Computed values

Compound  System  Functional  Remark  EB for H relative to H_i 5.7 Å into a-Si3N4 (EF at Al0.25Ga0.75N VBM, EB > 0 bound) [eV]
two-Si-coordinated N dangling bond with extra H near the interface of Si3N4 and the polar faces of Al0.25Ga0.75N  3.4 Å into amorphous Si3N4 from interface 2 (N face, (000-1), of Al0.25Ga0.75N)  HSE06  one site in one model; the defect moves or rebonds away from this site; its rebonding leaves an atom further out short of a bond; a lower structure may be missing; a form with H as a separate proton is probably lower; not checked against measurements  -1.62